With PBEsol, we obtain for Li2AlGaSe4 [No. 82] a c13 of 34.57 GPa, a c33 of 52.30 GPa, a c44 of 26.46 GPa, a VRH Poisson's ratio of 0.310, a polycrystalline longitudinal elastic wave velocity v_l of 3.999 km s⁻¹ and a polycrystalline transverse sound velocity of 2.100 km s⁻¹.
With r2SCAN, we obtain for MoIr2Cu [No. 139] a c13 of 249.3 GPa, a c33 of 442.8 GPa, a c44 of 151.1 GPa, a VRH Poisson's ratio of 0.317, a polycrystalline longitudinal elastic wave velocity v_l of 5.396 km s⁻¹ and a polycrystalline transverse sound velocity of 2.795 km s⁻¹.
With PBEsol, we obtain for Hg3Zn4S7 [No. 119] a c13 of 61.22 GPa, a c33 of 92.60 GPa, a c44 of 34.30 GPa, a VRH Poisson's ratio of 0.344, a polycrystalline longitudinal elastic wave velocity v_l of 4.156 km s⁻¹ and a polycrystalline transverse sound velocity of 2.027 km s⁻¹.
Calculations on Ti2ZnGe [P4/mmm] with PBEsol yield a c13 of 106.5 GPa, a c33 of 199.6 GPa, a c44 of 116.3 GPa, a VRH Poisson's ratio of 0.270, a polycrystalline longitudinal elastic wave velocity v_l of 5.931 km s⁻¹ and a polycrystalline transverse sound velocity of 3.331 km s⁻¹.
Calculations on CsLiCdO2 [No. 156] with PBEsol yield a c13 of 49.80 GPa, a c33 of 114.1 GPa, a c44 of 26.74 GPa, a VRH Poisson's ratio of 0.311, a polycrystalline longitudinal elastic wave velocity v_l of 4.063 km s⁻¹ and a polycrystalline transverse sound velocity of 2.127 km s⁻¹.
With PBEsol, we obtain for WMo2Pt [No. 123] a c13 of 250.7 GPa, a c33 of 392.5 GPa, a c44 of 192.9 GPa, a VRH Poisson's ratio of 0.311, a polycrystalline longitudinal elastic wave velocity v_l of 5.517 km s⁻¹ and a polycrystalline transverse sound velocity of 2.891 km s⁻¹.
Calculations on NiNbAl2 [No. 123] with PBEsol yield a c13 of 116.8 GPa, a c33 of 238.5 GPa, a c44 of 116.8 GPa, a VRH Poisson's ratio of 0.266, a polycrystalline longitudinal elastic wave velocity v_l of 6.792 km s⁻¹ and a polycrystalline transverse sound velocity of 3.834 km s⁻¹.
With LDA, we obtain for Ca2ZnTe3 [No. 164] a c13 of 36.29 GPa, a c33 of 86.67 GPa, a c44 of 28.99 GPa, a VRH Poisson's ratio of 0.299, a polycrystalline longitudinal elastic wave velocity v_l of 3.998 km s⁻¹ and a polycrystalline transverse sound velocity of 2.139 km s⁻¹.
With LDA, we obtain for CaTa2O6 [No. 162] a c13 of 68.36 GPa, a c33 of 115.5 GPa, a c44 of 50.58 GPa, a VRH Poisson's ratio of 0.298, a polycrystalline longitudinal elastic wave velocity v_l of 5.255 km s⁻¹ and a polycrystalline transverse sound velocity of 2.819 km s⁻¹.
With PBEsol, we obtain for AlZr2Sn [I4/mmm] a c13 of 84.29 GPa, a c33 of 171.3 GPa, a c44 of 84.06 GPa, an intraband plasma frequency ω_p (isotropic average) of 5.483 eV, a bare in-plane plasma frequency ω_p,ab of 5.744 eV and a bare c-axis plasma frequency ω_p,c of 4.920 eV.
With PBEsol, we obtain for Sc2SbS [No. 166] a c13 of 68.88 GPa, a c33 of 143.2 GPa, a c44 of 72.78 GPa, an intraband plasma frequency ω_p (isotropic average) of 3.867 eV, a bare in-plane plasma frequency ω_p,ab of 4.351 eV and a bare c-axis plasma frequency ω_p,c of 2.645 eV.
Calculations on Pb2TeCl2 [R-3m] with optB88-vdW yield a c13 of 17.39 GPa, a c33 of 23.73 GPa, a c44 of 14.10 GPa and a VRH Poisson's ratio of 0.288.